Calculated properties

At the r2SCAN level, TlOsF6 (R-3m) shows an electric field gradient Vzz at Os of -2.28 ×10²¹ V/m², a (Vxx − Vyy)/Vzz at the Os site of 0.01, an Os NQCC (absolute value) of 47.4 MHz and a highest zero-field quadrupole resonance frequency of the Os nuclei of 23.7 MHz.
According to r²SCAN+SOC, monoclinic Ta2PdS6 (C2/m, No. 12) (remark: The undoped crystal's own electrons and holes change the coefficient by 10 μV/K or more up to 10²⁰ per cm³ at 300 K, up to 10²⁰ at 600 K and up to 10²⁰ at 900 K, and the second set's often at heavier doping and lower temperature too. Those values, of which some even have their sign reversed, hang on the overlap, and on giving electrons and holes the same relaxation time. r2SCAN can close a real gap. HSE06 gives these bands a gap of 0.32 eV) has a Seebeck coefficient S of the undoped material at 300 K along the axis of second-highest conductivity of -7 μV/K, a Seebeck coefficient S of the undoped material at 600 K along the axis of second-highest conductivity of 10 μV/K and a Seebeck coefficient S of the undoped material at 900 K along the axis of second-highest conductivity of 4 μV/K.
At the r²SCAN+SOC level, tetragonal Co4Ir5 (I4/mmm, No. 139) shows a MCA constant of 4.35 MJ/m³ and an E_MCA of 0.79 meV per magnetic atom.
At the r2SCAN level, tetragonal Ti5Ir3 (P4/mmm, No. 123) shows an interstitial electron count per f.u. of 0.39.
At the r2SCAN level, Sc2C (P-3m1) (remark: The state that began with all its spins parallel has moments of quite other sizes, and lies 26 meV per spin above this order in r2SCAN, which is far more than in the model. So its spins don't follow the model, and none of these values can be relied on) shows a Néel temperature TN of 106 K, a mean-field transition temperature TMF of 122 K, a θCW of 37 K and a total magnon bandwidth W_mag of 345 meV.
According to r²SCAN+SOC, tetragonal Mn2NiRh9 (P4/mmm, No. 123) has a MCA constant of -0.36 MJ/m³ and an E_MCA of -0.12 meV per magnetic atom.
According to r2SCAN, LuPt2B (P6222) has a (Vxx − Vyy)/Vzz at the B site of 0.16.
According to r2SCAN, tetragonal Sc3Ru2Ir (P4/mmm, No. 123) has an electric field gradient Vzz at Ir of -3.15 ×10²¹ V/m² and a (Vxx − Vyy)/Vzz at the Ir site of 0.00.
At the r2SCAN level, rhombohedral CuAuF6 (R-3, No. 148) (at 300 K) shows a grain-interior phonon thermal conductivity parallel to a at 100 nm grain size of 4.5 W/m-K, a κL along b in a single 100 nm grain of 4.5 W/m-K and a lattice contribution to the thermal conductivity along c within one grain of size 100 nm of 6.6 W/m-K.
At the r²SCAN+rVV10 level, monoclinic Ag2HgGeTeS3 (Cm, No. 8) shows a square root of the per-axis mean-square displacement (MSD) of Ag at 0 K of 0.057 Å, a square root of the per-axis mean-square displacement (MSD) of Hg at 0 K of 0.049 Å, a square root of the per-axis mean-square displacement (MSD) of Ge at 0 K of 0.043 Å, a square root of the per-axis mean-square displacement (MSD) of Te at 0 K of 0.043 Å and a square root of the per-axis mean-square displacement (MSD) of S at 0 K of 0.056 Å.
At the r2SCAN level, the 189Os Mössbauer spectrum of rhombohedral CaOsF6 (R-3, No. 148) shows an eQV_zz(Os) of 31.51 mm/s, an electric field gradient Vzz at Os of 44.2 ×10²¹ V/m² and a (Vxx − Vyy)/Vzz at the Os site of 0.29.
According to r²SCAN+SOC, monoclinic Ba2SnSe2S2 (P21/m, No. 11) has a Seebeck coefficient at zero doping and 900 K with 1/τ(E) ∝ DOS(E) of -479 μV/K.
According to r²SCAN+rVV10, 1L-Bi2Se3 contacted by WSi2(110) (remark: the sheet didn't stay whole) has a vacuum level change (sheet-covered minus bare surface) of 0.387 eV.
At the r²SCAN+rVV10 shifted to the HSE06 gap level, PuCl2F (R3m) shows a direct absorption edge (α = 1 μm⁻¹) of 3.42 eV, a calculated absorption edge offset above Eg of 0.04 eV, a direct absorption edge (α = 10 μm⁻¹) of 6.21 eV, an α at 589 nm (direct transitions only) of 0.00 per μm and an ideal PCE at 0.5 μm absorber thickness (direct transitions only) of 1.5 %.
According to r²SCAN0, B19 TiPd has an enthalpy of formation of -0.60 eV per atom.
According to r²SCAN+SOC, orthorhombic FeCoRhIr (Pmmm, No. 47) has an orbital magnetic moment of iron with spins along [0 3 −2] of 0.074 Bohr magnetons and an orbital magnetic moment of cobalt with spins along [0 3 −2] of 0.080 Bohr magnetons.